Calculations on an S atom (bonded to C, and to Al of the surface) of intact adsorbed COS on bare α-Al2O3(0001) (coverage 0.73 per nm²) with r²SCAN+rVV10 yield a bond length S-C of 1.72 Å, a bond length S-Al (to the surface) of 2.29 Å and a height above the adsorbate-free surface's top heavy atom of 2.6 Å.